Within r²SCAN, thiospinel copper cobalt sulfide is found to have a magnetic moment per atom of 0.00 μ_B/atom.